With DD-PBE0 on r2SCAN geometries, we obtain for an extra Mg atom in organosilicate glass (SiCOH) with CH2 as a quarter of its bridges (charge 0, mean over cells' lowest sites) (remark: not checked against measurements; the glass is a bond-switching model) an E_sol (ref. free Mg atom) of -0.67 eV.
With PBE0-D3(BJ)//ωB97X-D3(BJ), we obtain for the dissociative (e,2e) reaction of gas-phase CClBrI leading to neutral CBrI and the Cl⁺ ion (remark: not checked against measurements) a thermochemical reaction threshold ΔE(0 K) of 16.22 eV.
With r2SCAN+rVV10, we obtain for the reaction HCl(g) → Cl(surface) + 1/2 H2(g) on initially bare Ir(111), after adsorbing 1.3 Cl per nm² (0.76 nm² cell) (remark: this method missed its lab check) a mean reaction energy between zero coverage and this coverage of -1.11 eV.
With rev-vdW-DF2, we obtain for CHNH* → HCN* + H* on Si-terminated TiSi(210) (b < c < a) (remark: this method missed its lab check) a transition-state energy relative to the adsorbed reactant of 1.25 eV.